Calculated properties

formula	space group	theory	remark	result
tetragonal YPt5Al2	I4/mmm	DFT-HSE06	without LO-TO splitting	highest phonon wavenumber at q = 0 (without LO–TO splitting) 354 cm⁻¹
LuHgOS	Cmme	r2SCAN+D3(BJ)	-	average volume per atom 18.5 Å3/atom
orthorhombic copper germanium sulfide	Imm2	DFT-r2SCAN	-	average volume per atom 18.3 Å3/atom
orthorhombic YTiAg4	Cmmm	PET-OMat-S (machine-learned potential)	without LO-TO splitting	highest phonon wavenumber at q = 0 (without LO–TO splitting) 186 cm⁻¹